Simulation summary

## BaYFe4O7 (P21)
HSE results
size of the largest magnetic moment inside any iron atomic sphere: 3.75 μ_B
size of the largest magnetic moment inside any oxygen atomic sphere: 0.20 μ_B

## CaFeO(AsO4) (P212121)
HSE results
size of the largest magnetic moment inside any iron atomic sphere: 3.88 μ_B

## CsRb2CeI8 (P2/m)
HSE results
size of the largest magnetic moment inside any cerium atomic sphere: 0.77 μ_B

## Cu2P3O9 (Cmcm)
HSE results
size of the largest magnetic moment inside any copper atomic sphere: 0.42 μ_B

## MnIrO4 (I41md)
HSE results
size of the largest magnetic moment inside any manganese atomic sphere: 2.76 μ_B
size of the largest magnetic moment inside any iridium atomic sphere: 0.50 μ_B
size of the largest magnetic moment inside any oxygen atomic sphere: 0.15 μ_B

## C8H16Mn3N6O16 (P-1)
HSE results
size of the largest magnetic moment inside any manganese atomic sphere: 4.25 μ_B

## Ag4OF (P2/m)
HSE results
size of the largest magnetic moment inside any oxygen atomic sphere: 0.13 μ_B

## MnV3O8 (C2)
HSE results
size of the largest magnetic moment inside any manganese atomic sphere: 3.99 μ_B
size of the largest magnetic moment inside any vanadium atomic sphere: 0.67 μ_B

## CoTi2O2(PO4)2 (P21/c)
HSE results
size of the largest magnetic moment inside any cobalt atomic sphere: 2.64 μ_B

## Mn2Ti3Nb(PO4)6 (R3)
HSE results
size of the largest magnetic moment inside any manganese atomic sphere: 4.36 μ_B
size of the largest magnetic moment inside any titanium atomic sphere: 0.71 μ_B

## EuNi2V2O8 (R-3)
HSE results
size of the largest magnetic moment inside any europium atomic sphere: 6.88 μ_B
size of the largest magnetic moment inside any nickel atomic sphere: 1.70 μ_B

## Nb4VO12 (P1)
HSE results
size of the largest magnetic moment inside any vanadium atomic sphere: 0.75 μ_B